Ag16Mg7SnGe8Se32 (space group P-4); HSEsol; cell volume per atom: 25.4 Å3/atom
KBa7Hf4Ta4O24 (space group P-43m); r2SCAN; cell volume per atom: 14.0 Å3/atom
TiNbC2 (space group I41/amd); r2SCAN; cell volume per atom: 10.7 Å3/atom
cristobalite-type PON (space group I2_12_12_1); r2SCAN+rVV10; cell volume per atom: 12.2 Å3/atom
K2Zn3Te4 (space group Ibam); r2SCAN+rVV10; cell volume per atom: 30.9 Å3/atom
CsSc2As2 (space group I4/mmm); r2SCAN+rVV10; cell volume per atom: 31.7 Å3/atom
AgZn2InS4 (space group I-4); r2SCAN; cell volume per atom: 21.9 Å3/atom
MoGeSi (space group Cmcm); r2SCAN; cell volume per atom: 14.2 Å3/atom
FeCuAl2 (space group Fm-3m); r2SCAN; cell volume per atom: 12.6 Å3/atom
CoNi2Bi2S2 (space group C2/m); r2SCAN+rVV10; cell volume per atom: 17.8 Å3/atom
Ca2SnAsS6O24 (space group R3); r2SCANh; cell volume per atom: 14.2 Å3/atom
KBaWN3 (space group Cmce); HSE06; cell volume per atom: 20.1 Å3/atom
LiCaSb (space group F-43m); r2SCAN+rVV10; cell volume per atom: 24.4 Å3/atom
BaSiP2 (space group I4/mcm); r2SCAN+rVV10; cell volume per atom: 23.2 Å3/atom
Zr2TiC3 (space group C2/m); r2SCAN; cell volume per atom: 12.1 Å3/atom
La2Pt (space group Pnma); r2SCAN; cell volume per atom: 28.9 Å3/atom